DFT (PBEsol) predicts that a Pd-on-Si substitution in 4H-silicon carbide [P63mc, hexagonal] (4H phase, h site of the Si sublattice, -1 charge state, spin moment 3 μB) (remark: its small supercell probably lowers the symmetry; from a small supercell, whose images affect the defect strongly) has an on-site IFC of Pd (softest axis) of 13.1 eV/Å², an intermediate principal on-site spring constant k_mid of palladium of 13.3 eV/Å² and a largest eigenvalue of the on-site force-constant matrix of Pd of 13.6 eV/Å². DFT (PBEsol) gives a Pd-on-Al substitution in alpha-alumina (defect charge of +1) an on-site IFC of Pd (softest axis) of 42.3 eV/Å², an intermediate principal on-site spring constant k_mid of palladium of 45.5 eV/Å² and a largest eigenvalue of the on-site force-constant matrix of Pd of 45.5 eV/Å².